Computed values

Within DFT (PBEsol), a (001)-oriented surface of scheelite-type neodymium orthoarsenate (5.7 Å thick) is found to have an ionization potential of 5.74 eV.